Calculated properties

| Formula | Symmetry | System | Method | λep |
|---|---|---|---|---|
| Sc2NbC2Se | P-3m1 | spin-orbit: if heavy | linear response in r2SCAN | 0.47 |